Simulation summary

Task: estimate the ωB97M-V//ωB97X-D3(BJ) result for gaseous CH3OO (name: methylperoxyl radical) (remark: the ion is at best metastable).
Answer: adiabatic ionisation potential (AIP) 10.13 eV

Q: What does ωB97M-V//ωB97X-D3(BJ) give for gaseous SnF3(PMe3) (name: trifluoro(trimethylphosphine)tin) (remark: not checked against measurements)?
A: The first adiabatic ionization energy (cation fragmented but still loosely held together) is 4.87 eV.

Q: What does ωB97M-V//ωB97X-D3(BJ) give for gaseous C6H4F (SMILES Fc1cc[c]cc1) (remark: not checked against measurements)?
A: The adiabatic ionisation potential (AIP) is 8.42 eV.

Q: What does CCSD(T)//ωB97X-D3(BJ) give for gaseous Fe(CO)4 (name: tetracarbonyliron) (remark: a ground state's spin is unsure)?
A: The adiabatic ionisation potential (AIP) is 7.44 eV.

Q: What does ωB97M-V//ωB97X-D3(BJ) give for gaseous CHI2 (name: diiodomethyl radical)?
A: The adiabatic ionisation potential (AIP) is 7.82 eV.

Task: estimate the ωB97M-V//ωB97X-D3(BJ) result for gaseous ZnCl(NCMe) (name: (acetonitrile)chlorozinc) (remark: not checked against measurements).
Answer: adiabatic ionisation potential (AIP) 5.77 eV

Q: What does ωB97M-V//ωB97X-D3(BJ) give for gaseous Ru(SiH3)(CO) (name: carbonyl(silyl)ruthenium) (remark: not checked against measurements)?
A: The adiabatic ionisation potential (AIP) for forming the rearranged cation is 7.04 eV.

Task: estimate the PBE0-D3(BJ)//ωB97X-D3(BJ) result for gaseous AlCl2(OtBu) (name: (tert-butoxo)dichloroaluminium) (remark: not checked against measurements).
Answer: adiabatic ionisation potential (AIP) 9.46 eV, AEA 1.00 eV and VDE (anion) 2.41 eV

Q: What does r²SCAN-D4//ωB97X-D3(BJ) give for gaseous AlH(nBu) (name: butylhydridoaluminium)?
A: The adiabatic ionisation potential (AIP) is 6.04 eV.

Task: estimate the B2GP-PLYP-D3(BJ)//ωB97X-D3(BJ) result for gaseous SnCl3(OEt) (name: trichloro(ethoxo)tin) (remark: not checked against measurements; the ion is at best metastable).
Answer: adiabatic ionisation potential (AIP) 9.88 eV

Task: estimate the CCSD(T)//ωB97X-D3(BJ) result for gaseous Al(iPr)2 (name: diisopropylaluminium).
Answer: adiabatic ionisation potential (AIP) 5.97 eV

Q: What does ωB97M-V//ωB97X-D3(BJ) give for gaseous Ir(CO)(OH2) (name: aqua(carbonyl)iridium) (remark: not checked against measurements)?
A: The adiabatic ionisation potential (AIP) is 7.54 eV.

Q: What does B2GP-PLYP-D3(BJ)//ωB97X-D3(BJ) give for gaseous Co(NO) (name: nitrosylcobalt) (remark: not checked against measurements; the double hybrid and the other functionals disagree; a ground state's spin is unsure; lacks the spin-orbit correction)?
A: The adiabatic ionisation potential (AIP) is 6.50 eV.

Task: estimate the B2GP-PLYP-D3(BJ)//ωB97X-D3(BJ) result for gaseous BEtCl (name: chloro(ethyl)boron).
Answer: adiabatic ionisation potential (AIP) 6.53 eV

Task: estimate the ωB97M-V//ωB97X-D3(BJ) result for gaseous HfCl2(NCO) (name: dichloro(isocyanato)hafnium) (remark: not checked against measurements).
Answer: adiabatic ionisation potential (AIP) 7.55 eV

Task: estimate the CCSD(T)//ωB97X-D3(BJ) result for gaseous FeF(CO) (name: carbonylfluoroiron) (remark: not checked against measurements).
Answer: adiabatic ionisation potential (AIP) 7.89 eV, vertical electron affinity (VEA) 1.30 eV, AEA 1.52 eV and VDE (anion) 1.59 eV